First-principles data

r2SCAN gives LaAgMo₂O₈ in I4̄, tetragonal a Fröhlich coupling constant α for electrons of 3.80 and a binding energy of the electron polaron of 196 meV.

r2SCAN predicts that Ca₃Ta₂O₈ in C2/c, monoclinic has a Fröhlich coupling constant α for electrons of 6.09.